{"formula": "ScGe2SbTe5", "sg": "P3m1", "case": "+0.5% biaxial strain in the (10-10) plane", "xc": "rev-vdW-DF2", "c [Å]": 17.14, "theoretical density [g/cm³]": 5.976, "mean nearest-neighbour distance [Å]": 2.930, "minimum first-shell coordination distance d_min of Sb [Å]": 2.972, "longest Sb bond length in the first coordination shell [Å]": 3.270, "lattice strain perpendicular to the (101̄0) planes [%]": -0.361}